Simulation summary

We ran PBEsol on cubic SrTiO3 (Pm-3m) (remark: doubtful) and found that its hole effective mass (harmonic mean over directions) is 1.114 m₀.
We ran LDA on WMoS2Se2 (#187) and found that its hole effective mass (harmonic mean over directions) is 0.763 m₀.